First-principles data

formula  space group  functional  B_0 [GPa]
defect chalcopyrite CdIn2Te4  -  r²SCAN+rVV10  29
GaMoO4  I4_1md  r²SCAN+U  221
Sc3NiSi3  C2/m  PBEsol  121
Ce2MgNi2  P4/mbm  r²SCAN+rVV10  71